DFT results

Calculations on NiO6Sr2U in Fm-3m with HSE06 yield a volume per atom of 13.7 Å3/atom.
Calculations on Ge2SeTe in P4/mmm (under uniaxial strain of +1% in the [110] direction) with SCAN+rVV10 yield a volume per atom of 24.2 Å3/atom.